First-principles data

Formula; Symmetry; Case; Functional; Remark; Result
Sc2RuNi; No. 123; -; AM05; doubtful; mean Fermi velocity ⟨v_F⟩ 3.836 10⁵ m/s
Ta2MoZn; No. 123; -; SG4; doubtful; mean Fermi velocity ⟨v_F⟩ 3.858 10⁵ m/s
PtZn2; No. 139; same cell size and shape as PtAu2; AM05; doubtful; mean Fermi velocity ⟨v_F⟩ 8.224 10⁵ m/s
CaLa2Cu; No. 123; -; PBEsol; doubtful; mean Fermi velocity ⟨v_F⟩ 2.301 10⁵ m/s
MoGeO2; C2/m; -; LDA+SOC; -; mean Fermi velocity ⟨v_F⟩ 6.128 10⁵ m/s
CeAu2Mg; No. 225; -; LDA; doubtful; mean Fermi velocity ⟨v_F⟩ 1.851 10⁵ m/s
TiPtNiZn; No. 119; -0.75% [100] uniaxial strain; LDA; -; "mean Fermi velocity ⟨v_F⟩ 1.526 10⁵ m/s; strain energy E_s 0.144 meV/atom; uniaxial stress (+ tensile, − compressive) -0.502 GPa"
SrMgAu2; P4/mmm; -; LDA; doubtful; mean Fermi velocity ⟨v_F⟩ 6.752 10⁵ m/s
SrCuAg; P-6m2; -; LDA; doubtful; mean Fermi velocity ⟨v_F⟩ 6.605 10⁵ m/s
AuSn; P-6m2; on the lattice of AuAl; N12; doubtful; mean Fermi velocity ⟨v_F⟩ 10.23 10⁵ m/s
Zr3Zn; No. 221; -; SG4; doubtful; mean Fermi velocity ⟨v_F⟩ 2.788 10⁵ m/s
Ti2Rh; I4/mmm; -; HISS; -; mean Fermi velocity ⟨v_F⟩ 5.399 10⁵ m/s
HfSi; No. 63; -; vdW-DF3-opt2; doubtful; mean Fermi velocity ⟨v_F⟩ 5.230 10⁵ m/s
NiAs-type ScTe; -; +1% [1-100] uniaxial strain; HSE06; doubtful; mean Fermi velocity ⟨v_F⟩ 4.640 10⁵ m/s
RuCu3; No. 65; -; PBEsol; doubtful; mean Fermi velocity ⟨v_F⟩ 5.456 10⁵ m/s
La3Ge; No. 221; -; PBEsol; doubtful; mean Fermi velocity ⟨v_F⟩ 3.487 10⁵ m/s
InBi; No. 129; -; rVV10; doubtful; mean Fermi velocity ⟨v_F⟩ 6.227 10⁵ m/s
Ba2SrSc; P4mm; -; optB88-vdW; doubtful; mean Fermi velocity ⟨v_F⟩ 1.986 10⁵ m/s
ZrIr2Li; P4/mmm; on the lattice of ZrIr2Zn; PBEsol; doubtful; mean Fermi velocity ⟨v_F⟩ 4.492 10⁵ m/s
Mg3Al; Pm-3m; -; rSCAN; doubtful; mean Fermi velocity ⟨v_F⟩ 10.31 10⁵ m/s
AuInSb2; No. 123; -; N12; doubtful; mean Fermi velocity ⟨v_F⟩ 7.850 10⁵ m/s
HfPd; No. 129; -; r²SCAN+rVV10; doubtful; mean Fermi velocity ⟨v_F⟩ 2.758 10⁵ m/s
BaSr; No. 194; -; HISS+SOC; doubtful; mean Fermi velocity ⟨v_F⟩ 2.580 10⁵ m/s
MoSi2; No. 123; same cell size and shape as MoAl2; HISS; doubtful; mean Fermi velocity ⟨v_F⟩ 7.528 10⁵ m/s
InSnSb2; R-3m; -; HSE06; -; "mean Fermi velocity ⟨v_F⟩ 10.72 10⁵ m/s; shear modulus (VRH average) 23.72 GPa; polycrystalline Young's modulus (Hill) 62.58 GPa; elastic stiffness constant C11 93.25 GPa; elastic stiffness constant C12 34.10 GPa; elastic stiffness constant C13 46.67 GPa"
RhPtZnCd; Pmmm; -; AM05; doubtful; mean Fermi velocity ⟨v_F⟩ 6.313 10⁵ m/s
Pd2AgSn; No. 123; same cell size and shape as Au2AgSn; LDA; doubtful; mean Fermi velocity ⟨v_F⟩ 6.820 10⁵ m/s
L12 TiPd3; -; (111) plane strained biaxially by +1.5%, remaining dimensions unchanged; OFR2; -; "mean Fermi velocity ⟨v_F⟩ 2.129 10⁵ m/s; strain energy E_s 9.188 meV/atom; direction-averaged in-plane stress σ_ip (positive for tension) 6.726 GPa"
Ti2WPt; No. 225; -; LDA; -; mean Fermi velocity ⟨v_F⟩ 3.786 10⁵ m/s
IrPt; No. 123; -; PBEsol; doubtful; mean Fermi velocity ⟨v_F⟩ 4.263 10⁵ m/s
BaSrCuZn; No. 160; -; LDA; doubtful; mean Fermi velocity ⟨v_F⟩ 4.342 10⁵ m/s
MgNbPt2; No. 123; -; r²SCAN-L; doubtful; mean Fermi velocity ⟨v_F⟩ 5.629 10⁵ m/s